Calculated properties

Mg8Hg8Cd16Se31S in No. 8
functional: HSEsol
magnetic moment per atom: 0.0 μB/atom

CuMo17N36 in No. 160
functional: r2SCAN meta-GGA
remark: the magnetic order is undecided
largest atomic magnetic moment: 0.29 μB
μ_0M_s: 0.02 T
absolute value of the spin polarization at E_F: 91 %

TcAl in No. 65, nonmagnetic calculation
functional: r2SCAN meta-GGA
ΔH_f: -0.3 eV per atom

ScInTe3 in No. 166
functional: r2SCAN+rVV10
ΔH_f: -0.9 eV per atom